Compound  Space group  System  Functional  Electron affinity [eV]
orthorhombic barium strontium oxide (BaSrO4)  Pmn21  (100) surface, slab thickness = 7.6 Å  HSE06@PBE  0.80